r²SCAN+rVV10 run on BaC2S2O6F6 (space group No. 15) finished: shear modulus = 10 GPa, Young's modulus = 26 GPa
r2SCAN run on parakeldyshite (Na2ZrSi2O7) (space group P-1) finished: shear modulus = 39 GPa, Young's modulus = 95 GPa
r2SCAN run on Ni2Ir3Zn3 (space group No. 123) finished: shear modulus = 106 GPa, Young's modulus = 273 GPa
r²SCAN+rVV10 run on Ge15Se2 (space group P-3m1) finished: shear modulus = 45 GPa, Young's modulus = 112 GPa
r²SCAN+rVV10 run on Cu2MgSiTe4 (space group No. 82) finished: shear modulus = 22 GPa, Young's modulus = 58 GPa
r2SCAN run on Mo3C2 (space group No. 62) finished: shear modulus = 147 GPa, Young's modulus = 384 GPa
r2SCAN run on Ba4BiSc2O6 (space group I4/mmm) finished: shear modulus = 40 GPa, Young's modulus = 101 GPa
r2SCAN run on NiGa (space group P6/mmm) finished: shear modulus = 82 GPa, Young's modulus = 207 GPa
r2SCAN run on Sc2WO6 (space group P21/c) finished: shear modulus = 58 GPa, Young's modulus = 148 GPa
r²SCAN+rVV10 run on ZnRuP2O7 (space group P21/c) finished: shear modulus = 63 GPa, Young's modulus = 166 GPa
r2SCAN run on La2CoNi (space group No. 38) finished: shear modulus = 16 GPa, Young's modulus = 41 GPa
r²SCAN+rVV10 run on AsTeSe (space group No. 12) finished: shear modulus = 13 GPa, Young's modulus = 34 GPa
r²SCAN+rVV10 run on Sn2SeS (space group No. 160) finished: shear modulus = 21 GPa, Young's modulus = 53 GPa
r2SCAN run on CsY2Au6 (space group P6/mmm) finished: shear modulus = 15 GPa, Young's modulus = 40 GPa
r2SCAN run on Sm2Zr2O5SeS (space group No. 12) finished: shear modulus = 53 GPa, Young's modulus = 141 GPa
r2SCAN run on SmNiSn (space group No. 62) finished: shear modulus = 41 GPa, Young's modulus = 106 GPa
r2SCAN run on Hf3C2Bi2 (space group No. 166) finished: shear modulus = 30 GPa, Young's modulus = 77 GPa
r²SCAN+rVV10 run on Hg30Be8SnTcSe40 (space group No. 1) finished: shear modulus = 16 GPa, Young's modulus = 44 GPa
r2SCAN run on PbTa2S4 (space group No. 26) finished: shear modulus = 41 GPa, Young's modulus = 104 GPa
r2SCAN run on CaPt (space group No. 123) finished: shear modulus = 20 GPa, Young's modulus = 55 GPa
r2SCAN run on W10Ge10Si9 (space group No. 81) finished: shear modulus = 130 GPa, Young's modulus = 318 GPa
r2SCAN run on TlPaO3 (space group No. 221) finished: shear modulus = 61 GPa, Young's modulus = 161 GPa
r2SCAN run on Ac2AsS (space group No. 166) finished: shear modulus = 39 GPa, Young's modulus = 99 GPa
r2SCAN run on MgV2O6 (space group No. 15) finished: shear modulus = 34 GPa, Young's modulus = 85 GPa
r2SCAN run on Ag2Si2O5 (space group No. 140) finished: shear modulus = 12 GPa, Young's modulus = 34 GPa
r²SCAN+rVV10 run on Tl8Al4Si2Te3Se11 (space group P1) finished: shear modulus = 12 GPa, Young's modulus = 32 GPa
r2SCAN run on KPa2ZrP4 (space group No. 166) finished: shear modulus = 39 GPa, Young's modulus = 100 GPa
r²SCAN+rVV10 run on In6As2Se5S (space group No. 25) finished: shear modulus = 16 GPa, Young's modulus = 40 GPa
r²SCAN+U run on AlWO4 (space group No. 12) finished: shear modulus = 153 GPa, Young's modulus = 385 GPa
r2SCAN run on NaGaSi2O6 (space group C2/c) finished: shear modulus = 75 GPa, Young's modulus = 188 GPa
r2SCAN run on Ca2GaSb(BO3)4 (space group No. 2) finished: shear modulus = 62 GPa, Young's modulus = 160 GPa
r2SCAN run on Ir5Ge (space group No. 12) finished: shear modulus = 94 GPa, Young's modulus = 257 GPa